Simulation summary

r2SCAN predicts that the (11-20) surface of Al<sub>2</sub>PSb (space group R3m, #160) (slab thickness = 4.1 Å) has a surface energy of 0.55 J/m2.
r²SCAN-L predicts that a neutral Li vacancy in LiIr2AgO6 (space group R3) (40-atom cell, from the pure elements) (remark: doubtful: it includes the strain energy of another functional's geometry) has a formation energy of 3.80 eV.